## an isolated pair of neutral Kr and Nb atoms, lowest electronic state found
scalar-relativistic r2SCAN results
energy of the next electron configuration found above the lowest (1.6 Å apart): 0.17 eV
energy of the next electron configuration found above the lowest (1.8 Å apart): 0.57 eV
energy of the next electron configuration found above the lowest (2 Å apart): 0.70 eV
energy of the next electron configuration found above the lowest (2.2 Å apart): 0.83 eV
energy of the next electron configuration found above the lowest (2.4 Å apart): 0.80 eV
energy of the next electron configuration found above the lowest (2.6 Å apart): 0.58 eV

## the second intermediate in the aqueous cleavage of the Si-N bond of Si(NH2)3-N(CH3)SiH3 (a cluster model of SiCN) by F⁻, 3 further explicit waters, etchant at 1 mol/L, associative path; at this point: adduct
ωB97M-V/SMD//B3LYP-D4 results
Si-N Wiberg bond order (bond to the leaving group): 0.38
intrinsic atomic orbital charge on the central Si: 1.75 e
intrinsic atomic orbital charge on the leaving N: -0.81 e
Si-F Wiberg bond order (new bond): 0.47

## gas-phase reaction Co(Me-amd)2 → Co(Me-amd) + Me-amd, Me-amd: N,N'-dimethylacetamidinato
PBE0-D3(BJ) results
remark: a ground state's spin is unsure
shortest Co-N distance to the leaving ligand in the reactant: 2.016 Å
longest Co-N distance to the leaving ligand in the reactant: 2.020 Å
total Wiberg-Mayer bond order to the leaving ligand: 0.68
Bader charge on the leaving ligand in the reactant: -0.62 e
electronic dissociation energy to unrelaxed fragments: 432 kJ/mol

## regular Al-O bond near the interface of amorphous Al2O3 on cubic bixbyite (Ia3̄) In2O3(001), 2.0 Å into the amorphous Al2O3 from interface 2, total charge 0, reaction: Al-O + H2 → Al-H + H-O
r2SCAN+rVV10 results
remark: one path at one site in one model; may include a change elsewhere in the stack; an end point may not be fully relaxed; not checked against measurements
energy of the transition state relative to the neutral site alone and H2 in the gas: 2.32 eV
energy of the final state relative to the neutral site alone and H2 in the gas: 1.76 eV

## hydrogen interstitial in low-density a-InGaZnO4 with a density of 5.24 g cm⁻³, 168-atom supercell, sample 6, EF at the CBM, referenced to ½H2
DD-PBE0 results
remark: a learned potential made the glass; not checked against measurements
formation energy at the most stable site (charge -1, counting only the hydride at -1): -0.32 eV

## cubic GaAs, interstitial Zn atom, q = +2
GGA-PBEsol results
on-site force constant of Zn (in any direction): 4.5 eV/Å²

## Rh-for-Ta substitution in amorphous Ta50N32O18, avg. over sites
PBEsol on r2SCAN geometries results
remark: not checked against measurements; a learned potential made the glass; some hops differ from the host atom's; sites were chosen for an easy hop of the host's atom
binding energy to a neighbouring Ta vacancy (positive if they attract): -0.23 eV

## cubic PbTe in Fm-3m, (100) slab, Pb site 0.16 Å under the highest surface atom, optimized 1×1 slab, 16.3 Å thick, cut between layers with spacing d = 3.27 Å, Pb + Te termination at both top and bottom
r²SCAN results
outward displacement from the bulk site: -0.18 Å
lateral displacement from the bulk site: 0.00 Å
Bader charge: 0.76 e
shortest Pb-Te distance: 3.075 Å

## intermediate in the aqueous cleavage of the In-P bond of In(OH)2(H2O)-PH2 (a cluster model of InP) by water (helped by NH3), 3 further explicit waters, etchant at 1 mol/L, hydrolysis; at this point: with the bond whole and no new group other than water on the metal
ωB97M-V/SMD//B3LYP-D4 results
In-P Wiberg bond order (bond to the leaving group): 0.35
intrinsic atomic orbital charge on the central In: 1.48 e
intrinsic atomic orbital charge on the leaving P: 0.17 e

## gaseous ZrCl(OEt), name: chloro(ethoxo)zirconium
CCSD(T)//ωB97X-D3(BJ) results
remark: not checked against measurements
anion vertical detachment energy: 1.20 eV

## gas-phase reaction Ti(N(CH3)2)4 + cyclo[CH2SiH2CH2SiH2] → Ti(CH2SiH2CH2SiH2N(CH3)2)(N(CH3)2)3, second reactant: a molecular model of a carbosilane ring of two Si; surface modeled: a low-k organosilicate
transition-state theory with Eckart tunneling on PW6B95-D3(BJ)//ωB97X-D3(BJ) results
remark: not checked against measurements; another of the model's groups binds in the highest saddle, which may lie too low
log10 of the rate constant in cm³ molecule⁻¹ s⁻¹ (100 °C, high-pressure limit): -24.9
log10 of the rate constant in cm³ molecule⁻¹ s⁻¹ (200 °C, high-pressure limit): -23.3
log10 of the rate constant in cm³ molecule⁻¹ s⁻¹ (300 °C, high-pressure limit): -22.1
log10 of the rate constant in cm³ molecule⁻¹ s⁻¹ (400 °C, high-pressure limit): -21.3

## N dopant on the O site at the 180° (010) domain wall in orthorhombic Pca2_1 HfO2, same tetragonal distortion in both domains, no polar-layer offset, q = -1, defect at nonpolar parent coordinates (0.25, 0.25, 0.25), 4-coordinate O site, 53 Å² of DW per defect, DW motion without O leaving its cation tetrahedron
LDA on r2SCAN+rVV10 geometries results
remark: not checked against measurements; uncorrected for its images' field, which can attract the wall
barrier for the wall to step through the defect (easier direction): 0.196 eV
barrier for the wall to step through the defect (harder direction): 0.405 eV
highest overall climb for the wall to pass the defect (easier direction): 0.412 eV
highest overall climb for the wall to pass the defect (harder direction): 0.418 eV